## Ag1 Cu1 La1 (C2/m, no. 12), (001) facet, 11.5 Å film
r2SCAN results
mean distance to the nearest neighbour: 2.703 Å
distance between the film's outermost nuclei: 10.25 Å
shortest distance between two atoms: 2.469 Å